Computed values

TASK gives Nb₂TaO₆ (101) (#136) (thickness t = 8.6 Å) a N(E) within ~0.2 eV of EF of 0.346 states/eV per atom.
rMS-RPBEl gives CoSi (100) (#62) (thickness t = 7.9 Å) a N(E) within ~0.2 eV of EF of 0.491 states/eV per atom, a spin polarization near the Fermi level of 2.25 % and a largest on-site spin moment of 1.108 μB.